{"formula": "a bilayer of H-WSTe (S-W-Te from the bottom) in AbA AbA stacking", "case": "sites lettered from the bottom, anions in capitals", "xc": "LDA", "remark": "not checked against measurements; rough, as the gap is nearly or fully closed", "stacking energy relative to AbA BcB [meV per unit cell]": 85.30, "van der Waals gap (distance between facing atomic planes) [Å]": 3.845, "Δφ (electrostatic potential in vacuum, above minus below) [mV]": 2567.5}